We ran HSE06 on r2SCAN geometries on an O vacancy (charge +1; the missing O was bonded to 1 Ga and 3 Zn; nearest metals Ga at 1.8 Å, Zn at 2.1 Å, Zn at 2.9 Å, Zn at 3.1 Å and Ga at 3.3 Å) in a-InGaZnO4 model prepared by cooling at 3 K/ps (remark: not checked against measurements; a learned potential made the glass; it may ionize in a larger cell; this form is never the stable one in HSE06) and found that its standard deviation of the full EPR spectrum due to In, Ga and H hyperfine splittings is 91.5 mT, its rms width of the whole ESR spectrum from In, Ga and H hyperfine coupling with the dominant nucleus omitted is 8.2 mT and its spin participation ratio (as a fraction of a cell of about 170 atoms) is 0.026.